Computed values

Task: estimate the HSE06 result for Ta2WCB2 (space group Amm2).
Answer: density of states within about 0.2 eV of the Fermi level 0.416 states/eV per atom

Q: What does HSE06 give for monoclinic PbSi₃ (space group C2/m) (keeping the GeSi₃ lattice)?
A: The density of states within about 0.2 eV of the Fermi level is 0.066 states/eV per atom.

Q: What does HSEsol give for hexagonal Y₂Ag₂Te (space group P-6m2)?
A: The density of states within about 0.2 eV of the Fermi level is 0.802 states/eV per atom.

Task: estimate the TM result for rhombohedral In₄NAs₃ (space group R3m) (under biaxial strain of -2.4% in the (0001) plane).
Answer: density of states within about 0.2 eV of the Fermi level 0.114 states/eV per atom, energy relative to the unstrained cell 10.95 meV/atom and mean in-plane stress, positive in tension -2.815 GPa

Task: estimate the rev-vdW-DF2 result for rhombohedral Ba₂Zn₃Ag (space group R-3m).
Answer: density of states within about 0.2 eV of the Fermi level 0.926 states/eV per atom

Q: What does HSE06 give for Ir2CoNi (space group C2/m)?
A: The density of states within about 0.2 eV of the Fermi level is 0.405 states/eV per atom, the spin polarisation near the Fermi level is -23.64 % and the largest spin moment on one atom is 2.396 μB.

Task: estimate the r2SCAN result for LaAgSi (space group I41md) (+2.4% biaxial strain in the (001) plane).
Answer: density of states within about 0.2 eV of the Fermi level 0.670 states/eV per atom, energy relative to the unstrained cell 9.783 meV/atom and mean in-plane stress, positive in tension 2.666 GPa

Task: estimate the MS-PBEl result for tetragonal Nb₂Cu (space group P4/nmm) (keeping the Nb₂Au lattice).
Answer: density of states within about 0.2 eV of the Fermi level 0.821 states/eV per atom

Task: estimate the PBEsol result for PtZn2Si (space group P63/mmc) (on the lattice of PtZn2Al).
Answer: density of states within about 0.2 eV of the Fermi level 0.210 states/eV per atom

Q: What does r2SCAN give for tetragonal SrMgPtGe₂ (space group I-4m2)?
A: The density of states within about 0.2 eV of the Fermi level is 0.312 states/eV per atom, the Drude plasma energy (mean over directions) is 4.221 eV, the Drude plasma energy (in the basal plane) is 4.427 eV, the Drude plasma energy (along c) is 3.776 eV, the resistivity times mean free path, ρλ (mean over directions) is 19.90 10⁻¹⁶ Ω m² and the resistivity times mean free path, ρλ (in the basal plane) is 18.38 10⁻¹⁶ Ω m².

Q: What does r2SCAN give for B27 titanium monosilicide (under biaxial strain of +1% in the (001) plane, other dimensions fixed)?
A: The density of states within about 0.2 eV of the Fermi level is 0.281 states/eV per atom, the energy relative to the unstrained cell is 3.345 meV/atom and the mean in-plane stress, positive in tension is 3.559 GPa.

Q: What does PBEsol give for ZrAuZn (space group I4mm)?
A: The density of states within about 0.2 eV of the Fermi level is 0.823 states/eV per atom, the mean Fermi velocity is 4.285 10⁵ m/s, the shear modulus (Hill average) is 35.19 GPa, the Young's modulus (Hill average) is 97.10 GPa, the elastic constant C11 is 143.7 GPa and the elastic constant C12 is 130.1 GPa.

Q: What does PBEsol give for VCu (space group Cmmm)?
A: The density of states within about 0.2 eV of the Fermi level is 1.098 states/eV per atom and the mean Fermi velocity is 2.700 10⁵ m/s.

Q: What does LDA give for trigonal MoTi₂SiC₄ (space group P3m1)?
A: The density of states within about 0.2 eV of the Fermi level is 0.322 states/eV per atom.

Task: estimate the r2SCAN result for hexagonal SrRhAs (space group P6₃/mmc).
Answer: density of states within about 0.2 eV of the Fermi level 0.906 states/eV per atom, Drude plasma energy (mean over directions) 5.199 eV, Drude plasma energy (in the basal plane) 6.249 eV, Drude plasma energy (along c) 1.732 eV, resistivity times mean free path, ρλ (mean over directions) 9.642 10⁻¹⁶ Ω m² and resistivity times mean free path, ρλ (in the basal plane) 6.798 10⁻¹⁶ Ω m²

Q: What does r2SCAN give for Ti3ReNi2 (space group P4/mmm) (+3% uniaxial strain along [100])?
A: The density of states within about 0.2 eV of the Fermi level is 1.035 states/eV per atom, the energy relative to the unstrained cell is 6.670 meV/atom and the uniaxial stress, positive in tension is 5.344 GPa.

Task: estimate the r²SCAN+SOC result for orthorhombic Au₃Cu₅ (space group Cmmm).
Answer: density of states within about 0.2 eV of the Fermi level 0.286 states/eV per atom

Q: What does WC give for Hf2N (space group Pnnm)?
A: The density of states within about 0.2 eV of the Fermi level is 0.438 states/eV per atom.

Q: What does LDA give for hexagonal Sc₃NiGa₃Ge₂ (space group P-62m)?
A: The density of states within about 0.2 eV of the Fermi level is 0.523 states/eV per atom.

Task: estimate the HSE06 result for tetragonal VTaSi (space group P4/nmm).
Answer: density of states within about 0.2 eV of the Fermi level 0.513 states/eV per atom

Task: estimate the HSE06 result for C15 NaPt2 (space group Fd-3m) (remark: doubtful).
Answer: density of states within about 0.2 eV of the Fermi level 0.271 states/eV per atom

Q: What does LDA give for NiAs-type ScTe (space group P63/mmc)?
A: The density of states within about 0.2 eV of the Fermi level is 0.779 states/eV per atom.

Task: estimate the r²SCAN+rVV10 result for tetragonal V₃S₂ (space group I4/mmm) (keeping the Ta₃S₂ lattice).
Answer: density of states within about 0.2 eV of the Fermi level 0.870 states/eV per atom

Q: What does LDA give for tetragonal RuCuAl (space group I4mm)?
A: The density of states within about 0.2 eV of the Fermi level is 0.968 states/eV per atom and the mean Fermi velocity is 2.970 10⁵ m/s.

Q: What does r²SCAN+SOC give for orthorhombic NbMo₂ (space group Cmme)?
A: The density of states within about 0.2 eV of the Fermi level is 0.556 states/eV per atom.

Q: What does mBEEF give for LaYCu2Ga6 (space group Amm2)?
A: The density of states within about 0.2 eV of the Fermi level is 0.293 states/eV per atom.

Q: What does BEEF-vdW give for Nb2Ru5Ir (space group Amm2)?
A: The density of states within about 0.2 eV of the Fermi level is 1.345 states/eV per atom.

Task: estimate the PBEsol result for trigonal Cu₂Al₃ (space group P-3m1).
Answer: density of states within about 0.2 eV of the Fermi level 0.248 states/eV per atom

Q: What does HISS give for cubic ScNi₄Ga (space group F-43m)?
A: The density of states within about 0.2 eV of the Fermi level is 0.473 states/eV per atom.

Q: What does r2SCAN give for tetragonal HfLu₂Au (space group P4/mmm)?
A: The density of states within about 0.2 eV of the Fermi level is 0.821 states/eV per atom and the mean Fermi velocity is 3.536 10⁵ m/s.

Q: What does r²SCAN+SOC give for L12 NbRh₃?
A: The density of states within about 0.2 eV of the Fermi level is 0.526 states/eV per atom.

Q: What does HSE06 give for tetragonal MgGa₂Si₂ (space group I4/mmm)?
A: The density of states within about 0.2 eV of the Fermi level is 0.310 states/eV per atom.